Ta$_{2}$PtBe$_{2}$ (space group P4/mbm), (210) surface plane / DFT-r2SCAN / surface energy γ 3.2 J/m2
Sc$_{4}$GeTe$_{3}$ (space group Cmmm) / DFT-r2SCAN / width of the photon-energy range with indefinite permittivity 0.00 eV / chroma C* 6 / lightness L* 66 / colour coordinate a* 3 / b* color value (+ yellow, − blue) 6 / minimum ħω_p over polarizations 3.05 eV